We ran DFT-LDA on HfZrS₂Te₂ (P3̄m1) (biaxially strained by +1% in the (0001) plane) and found that its calculated energy band gap is 0.00 eV.